DFT results

Within r2SCAN meta-GGA, t-Hf0.5Zr0.5O2 (space group P42/nmc) with uncompensated vacancies on 1.56% of the O sublattice (epitaxially strained to the (001) plane of the polar phase at -2% biaxial strain, in its own lowest-energy orientation, single Hf16Zr16O63 SQS) (remark: not checked against measurements) is found to have a mean optical permittivity of 5.09.
A pair made of carbon on the nitrogen site and phosphorus on the silicon site in β-silicon nitride (charge +1, spin 1/2, on the N site with 3 Si at a mean 1.73 Å, about Cs symmetry, nucleus: P with 3 N at 1.66 Å and 1 C at 1.74 Å, part of the defect, 1.74 Å from the atom with the most spin) was studied in HSE06 hybrid DFT, where its net spin on the atom (in its Voronoi cell) equals 0.029 electrons, its net s spin on the atom (in its PAW sphere) equals -0.004 electrons, its net p spin on the atom (in its PAW sphere) equals -0.006 electrons and its net d spin on the atom (in its PAW sphere) equals 0.023 electrons.